Ga on C's site in 3C-SiC (F-43m) (charge +2, 3 unpaired electrons, no free-carrier scattering, 1e20 defects/cm³) was studied in PBEsol (partly with r²SCAN force constants) + T-matrix and Boltzmann transport (remark: the same calculation in r2SCAN missed its lab check on dopants that give free carriers; the defect's scattering is probably a little low; leaves out scattering by the defect's spin or reorientation; from a small supercell, whose images affect the defect strongly), where its mean phonon-defect scattering rate (2 THz) equals 0.92 ns⁻¹, its mean phonon-defect scattering rate (3 THz) equals 16 ns⁻¹, its mean phonon-defect scattering rate (4 THz) equals 570 ns⁻¹, its mean phonon-defect scattering rate (6 THz) equals 55 ns⁻¹, its mean phonon-defect scattering rate (8 THz) equals 130 ns⁻¹ and its mean phonon-defect scattering rate (12 THz) equals 150 ns⁻¹.